Crystal & Space group & Functional & Average electron effective mass [m₀] \\
\hline
NaMnF3 & Pnma & r2SCAN+U & 0.54 \\
SmTbNBr3 & C2/m & r2SCAN+rVV10 & 1.40 \\
strontium gold tin sulfide SrAu$_{2}$SnS$_{4}$ & I222 & r2SCAN+rVV10 & 0.42 \\
mercury manganese aluminum selenide HgMnAl$_{4}$Se$_{8}$ & P$\bar{4}$ & r2SCAN+rVV10 & 0.25 \\
RhSe6Cl3 & R-3c & r2SCAN+rVV10 & 1.40 \\
bismuth cadmium platinum oxide Bi$_{2}$CdPtO$_{6}$ & R3 & r2SCAN & 0.65 \\
RhSbO4 & Imma & r2SCAN & 0.85 \\
thallium terbium magnesium bromide TlTbMgBr$_{6}$ & P$\bar{3}$1c & r2SCAN+rVV10 & 1.10 \\
C6H12O6 & P21 & r2SCAN+rVV10 & 2.00 \\
double perovskite MnSr$_{2}$TeO$_{6}$ & P2$_{1}$/c & r2SCAN+U & 0.47 \\
calcium manganese iodide Ca$_{2}$MnI$_{6}$ & R$\bar{3}$ & r2SCAN+U+rVV10 & 1.60 \\
FeAs$_{2}$O$_{6}$ & C2/m & r2SCAN+U & 0.37 \\
Cd2TeS & I-42d & r2SCAN+rVV10 & 0.12 \\
zinc manganese oxide ZnMnO$_{3}$ & R$\bar{3}$ & r2SCAN+U & 2.30 \\
C$_{15}$H$_{14}$F$_{2}$N$_{2}$O & P2$_{1}$2$_{1}$2 & r2SCAN+rVV10 & 1.90 \\
Sr$_{2}$GeI$_{6}$ & R$\bar{3}$m & r2SCAN+rVV10 & 0.43 \\
RhKAs$_{2}$O$_{7}$ & P$\bar{1}$ & r2SCAN & 1.70 \\
MnO(SeO4) & C2/c & r2SCAN+U & 1.80 \\
cesium rubidium calcium chloride Cs$_{3}$Rb$_{3}$CaCl$_{8}$ & R$\bar{3}$m & r2SCAN+rVV10 & 0.53 \\
strontium copper fluoride SrCuF$_{4}$ & Cmc2$_{1}$ & r2SCAN & 10.00 \\
lutetium plutonium oxide LuPuO$_{4}$ & P4/mmm & r2SCAN & 1.80 \\
indium tin selenide In$_{4}$SnSe$_{8}$ & R3m & r2SCAN+rVV10 & 0.09 \\
erbium lutetium nitride ErLu$_{2}$N$_{3}$ & P$\bar{3}$m1 & r2SCAN & 0.18 \\
sodium dysprosium bromide Na$_{3}$DyBr$_{6}$ & R3 & r2SCAN+rVV10 & 3.70 \\
rubidium potassium indium bromide Rb$_{3}$K$_{2}$InBr$_{6}$ & C2/m & r2SCAN+rVV10 & 0.73 \\
magnesium rhenium nitride Mg$_{4}$ReN$_{5}$ & I4 & r2SCAN & 3.30 \\
ZnCaOSe & P6$_{3}$mc & r2SCAN & 0.24 \\
Pa$_{2}$N$_{3}$F & C2/m & r2SCAN & 3.50 \\
indium aluminum selenide InAlSe$_{3}$ & Cmc2$_{1}$ & r2SCAN+rVV10 & 0.23 \\
CuCs$_{3}$TeS$_{9}$ & Cmce & r2SCAN+rVV10 & 2.90 \\
cyanuric chloride (C$_{3}$N$_{3}$Cl$_{3}$) & C2/c & r2SCAN+rVV10 & 3.00 \\
Ba-Mg-Sn compound Ba$_{3}$MgSn$_{2}$ & Ibam & r2SCAN & 0.36 \\